Calculated properties

At the rev-vdW-DF2 level, an adatom of N on free-standing monolayer h-BN shows an equilibrium charge state at midgap of -1 e.
According to HSE06, isolated lithium adatom on an unsupported 2H-WSe2 monolayer has an equilibrium charge state at midgap of 1 e, a most positive stable charge state of 1 e and a stable charge state, min. of 0.00 e.
According to r2SCAN+rVV10, Y on W's site beside a vacancy of S in free-standing monolayer 2H-WS2 (remark: a further charge may be stable) has an equilibrium charge state at midgap of -1 e.
According to HSE06, 1T-HfS2 (monolayer, free-standing), defect: Al adatom (remark: a further charge may be stable) has an equilibrium charge state at midgap of 1 e, a most positive stable charge state of 2 e and a stable charge state, min. of 0.00 e.
At the rev-vdW-DF2 level, Pt substitutional at the Te site of freestanding single-layer 2H-MoTe2 shows an equilibrium charge state at midgap of 0.00 e.
At the r2SCAN+rVV10 level, free-standing BiOCl monolayer with C at the Cl site (remark: a further charge may be stable) shows an equilibrium charge state at midgap of 2 e.
At the dielectric-dependent range-separated hybrid r2SCAN level, an adatom of Ti on free-standing monolayer PdS2 (pentagonal) shows an equilibrium charge state at midgap of 0.00 e, a most positive stable charge state of 0.00 e and a stable charge state, min. of -1 e.
According to r2SCAN+rVV10, interstitial S inside the layer in free-standing monolayer GaS has an equilibrium charge state at midgap of 0.00 e.
According to HSE06, free-standing GaSe monolayer with Te at the Se site has an equilibrium charge state at midgap of 0.00 e and a sole stable charge state of 0.00 e.
At the rev-vdW-DF2 level, Au on Pt's site beside a vacancy of Se in free-standing monolayer 1T-PtSe2 shows an equilibrium charge state at midgap of 0.00 e.
At the dielectric-dependent range-separated hybrid r2SCAN level, free-standing InSe monolayer with Sb at the In site shows an equilibrium charge state at midgap of 0.00 e, a most positive stable charge state of 2 e and a stable charge state, min. of -1 e.
According to HSE06, an adatom of Au on the S face of free-standing Janus 2H-MoSSe monolayer has an equilibrium charge state at midgap of 0.00 e, a most positive stable charge state of 1 e and a stable charge state, min. of 0.00 e.
According to r2SCAN+rVV10, In substitutional at the S site of freestanding single-layer 2H-MoS2 has an equilibrium charge state at midgap of 0.00 e.
At the r2SCAN+rVV10 level, interstitial O inside the layer in free-standing monolayer 2H-MoSe2 shows an equilibrium charge state at midgap of 0.00 e.
At the r2SCAN+rVV10 level, Mg on Si's site in free-standing monolayer MoSi2N4 shows an equilibrium charge state at midgap of -1 e.
According to rev-vdW-DF2, 1T-HfSe2 (monolayer, free-standing), defect: H adatom has an equilibrium charge state at midgap of 1 e.
At the rev-vdW-DF2 level, substitutional defect F_Se in an unsupported 1T-ZrSe2 sheet one monolayer thick shows an equilibrium charge state at midgap of 1 e.